perovskite BaTiO3 with 2 Ba replaced by Bi and 2 Ti by Sc in a supercell of 8 formula units, Cm structure, one quasi-random supercell, no external stress, pseudo-cubic axes a, b, c from shortest to longest | r²SCAN+rVV10 (remark: not checked against measurements; includes local shifts around the defects) | mean polar displacement of Ti along a: 0.010 Å | mean polar displacement of Ti along b: 0.010 Å | mean polar displacement of Ti along c: 0.259 Å
Ca single atom + V_S(top) in free-standing 1T-HfS2 monolayer | r²SCAN+rVV10 (remark: not checked against measurements; assumes that the spin changes freely) | barrier to pass through the sheet from where it lands (from above): 3.15 eV | barrier to pass through the sheet from where it lands (from below): 2.81 eV
niobium trialuminide in #139, potassium diffusing by the vacancy mechanism, replacing aluminum, with an aluminum-site vacancy as its partner | r2SCAN meta-GGA (remark: not checked against measurements) | solute-vacancy binding energy (positive if they attract): 0.54 eV
second transition state for Si–O bond cleavage in Si(OH)3-OSi(OH)3 (SiO2 cluster model) by H3PO4 in aqueous solution, 6 further explicit waters, etchant at 1 mol/L, associative path; at this point: Si-O breaks and H transfer | B3LYP-D4/C-PCM | Si-O distance (bond to the leaving group): 1.945 Å | magnitude of the imaginary frequency: 685 cm-1
H2O adsorbed on Al/Cu-terminated θ-CuAl2(101) | RPBE//rev-vdW-DF2 (remark: the same calculation in rev-vdW-DF2 missed its lab check) | adsorption energy (negative if bound): -0.23 eV
β-Si3N4(0001) bearing 6.0 NH2 groups and 6.0 NH groups per nm², reaction N-SiH2(NEt2)* + NH2 → N-SiH(NH2)(NEt2)* + H (ligand's substitution by a radical; following N-H* + SiH2(NEt2)2 → N-SiH2(NEt2)* + HNEt2; the grafted Si is bonded to one NH of the surface), cell cross-section 1.50 nm² parallel to the surface | HSE06-D3(BJ)//r²SCAN+rVV10 with a ωB97M-V cluster correction (remark: not checked against measurements) | reaction energy (from the separated reactants to the separated products): -0.83 eV | reaction energy (from the separated reactants to the adsorbed products, before desorption): -0.82 eV | desorption energy of the gaseous product: -0.02 eV
clean Ru(0001) surface, surface Ru atom (bonded to H and 9 Ru; level with the adsorbate-free surface's top heavy atom) beside intact adsorbed SiH2(NEt2)2, coverage 0.63 × 10¹⁴ cm⁻² | r²SCAN ΔSCF on r²SCAN+rVV10 geometries (remark: its lab check passed, but had no case like this; at best metastable, as a reacted form is lower) | core-level Ru 3d5/2 binding energy (from the Fermi level, calibrated to one measured line): 279.66 eV | core-level Ru 3d5/2 binding-energy shift (relative to the substrate's own line): -0.33 eV | initial-state part of the Ru 3d5/2 shift (relative to the substrate's own line): -0.28 eV | final-state (screening) part of the Ru 3d5/2 shift (relative to the substrate's own line): -0.05 eV
magnesium aluminate spinel in #227, palladium substituting for magnesium | HSE06 hybrid DFT (remark: a charge may not be stable; the carriers may be the host's own) | highest stable charge: 2 e
the reaction AlH(CH3)2* → AlH(CH3)* + CH3* on Al-terminated RuAl(100) precovered with 1.9 dmbd per nm², 1.61 nm² cell, dmbd: 2,3-dimethylbutadiene | r²SCAN+rVV10//rev-vdW-DF2 (remark: the same calculation in rev-vdW-DF2 missed its lab check on clean surfaces' barriers; the program warned about an electronic state) | reverse activation barrier from the separately adsorbed products: 0.79 eV
cadmium telluride, tungsten substituting for cadmium, μi = μi(pure element) for every species | HSE06 hybrid DFT (remark: a hybrid suits this metal reservoir poorly; not checked against measurements) | formation energy with Fermi level at valence band top (charge +2): 2.65 eV | formation energy with Fermi level at valence band top (charge +1): 3.38 eV
hafnon (hafnium silicate), iron substituting for hafnium, net magnetization 6 μB (q = 0), 5 μB (q = -1) | HSE06 hybrid DFT (remark: the spin is unsure; such energies were too low in their lab check) | vertical emission energy if radiative (electron capture at charge 0): 5.22 eV | vertical photoionization energy (hole release from charge 0): 2.02 eV
reaction H2* → 2 H* on Al/Co-terminated CoAl(110) precovered with 14.3 Al per nm², 0.91 nm² of surface per periodic cell | optB88-vdW//rev-vdW-DF2 (remark: not checked against measurements; an adsorbed state may be short-lived) | reaction energy (each species adsorbed separately): -0.89 eV